With r²SCAN, we obtain for interstitial C atom at the asymmetric Σ75 interface joining (3 -4 0) and (2 -11 10) faces of fcc Ir grains, 52.2° misorientation (site ranked 3 of 160 by stability with a machine-learned interatomic potential (1 = most stable), 0.9 solute atoms/nm²) (remark: not checked against measurements) a solute segregation energy with respect to the most stable solute site in bulk Ir (negative for attraction) of -1.72 eV.
With B2GP-PLYP-D3(BJ)//ωB97X-D3(BJ), we obtain for the gas-phase negative-ion formation process TeS + e⁻ → S⁻ + Te (remark: not checked against measurements) a 0 K thermochemical threshold energy of 1.22 eV.
Calculations on CaZn5 [P6/mmm] (r2SCAN structure) with LAK yield a mean Fermi velocity vF of 9.78 ×10⁵ m/s.
Calculations on tris(dimethylamino)(methyl)silane adsorbed on amorphous Al2O3 with 7.2 OH per nm² (1.11 nm² cell, gas at 10 Pa) with transition-state theory on ωB97M-V//r2SCAN+rVV10 (remark: not checked against measurements; one patch of a glass that a learned potential made; the slab has a lower form) yield a log10 θeq of the intact molecule at 250 °C, neglecting reactions of -6.2.
With rev-vdW-DF2, we obtain for the reaction Mo(N(CH3)2)4* → Mo(N(CH3)2)3* + N(CH3)2* on Mo(110) precovered with 4.6 O per nm² (1.75 nm² cell) (remark: the barrier may be too high, as the path starts above the reactants' lowest state; the saddle has no imaginary mode on a rigid slab) a Mo-N bond length in the transition state (breaking bond) of 2.37 Å, a q_Bader(ads) at the TS of -0.61 e and a zero-point energy contribution to the forward activation barrier of -0.02 eV.
Calculations on a substitutional nitrogen defect (N_O) in a junction of orthorhombic Hf0.5Zr0.5O2 between two W(001) slabs (N = 7.5×10¹³ cm⁻², 1.9 Å from the electrode's outermost plane at interface 1, site with 2 Hf and 1 W bonds) with PBEsol (remark: one site in one model) yield a Bader charge transfer from defect to electrode, in electrons gained by the electrode of -0.19 and a Bader effective charge of the N atom (negative = electrons gained) of -1.52 e.
With RPBE//rev-vdW-DF2, we obtain for SiH2Cl2* → SiH2Cl* + Cl* on Ni/Si-terminated NiSi(111) (remark: not checked against measurements) a reaction energy relative to isolated adsorbed species, without coadsorbate interactions of -1.21 eV.
Calculations on the reaction Ni(acac)2* → Ni(acac)* + acac* on Al/Ni-terminated NiAl(110) precovered with 2.4 CH3 per nm² (1.64 nm² cell, acac: acetylacetonate) with r2SCAN+rVV10//rev-vdW-DF2 (remark: the same calculation in rev-vdW-DF2 missed its lab check on clean surfaces' barriers; any barrier to entering the layer is left out; only an estimate, as no saddle converged) yield a transition-state energy referenced to the vapour-phase reactant of -1.56 eV.